Calculated properties

compound	functional	remark	result
V3Sb/O-terminated diamond(100) stack	r²SCAN	-	specific interface energy γi -2.35 J/m²
BiOF(001)/tetragonal BaTiO3(100) heterointerface	r2SCAN+rVV10 with HSE06 band edges	-	valence band lineup (BiOF measured from BaTiO3) -1.06 eV
Bi2O2S(021)/Te(10-10) heterointerface	r2SCAN+rVV10 with HSE06 band edges	-	valence band lineup (Bi2O2S measured from Te) -0.89 eV
Ru(10-10)/GaP(100) interface	r2SCAN+rVV10 with HSE06 band edges	this method failed a lab check: a barrier's change between two metals on one substrate	n-SBH 1.53 eV; p-SBH 0.68 eV
Cr3Ge/InAs(110) stack	r²SCAN	-	specific interface energy γi 1.47 J/m²
RuAl(111)/ScAl3N4(010) [wurtzite (11-20)] interface	r2SCAN+rVV10 with HSE06 band edges	this method failed a lab check: a barrier's change between two metals on one substrate	n-SBH 2.49 eV; p-SBH 2.55 eV
HfO2 with a crystalline PtRu overlayer	r²SCAN	a learned potential made the glass	work function of the separated electrode 5.314 eV; unrelaxed work of adhesion 1.465 J/m²
P41212 MgAs4(100) on F-43m AlSb(110)	r2SCAN+rVV10 with HSE06 band edges	-	valence band lineup (MgAs4 measured from AlSb) 0.13 eV; conduction band lineup (MgAs4 measured from AlSb) -0.02 eV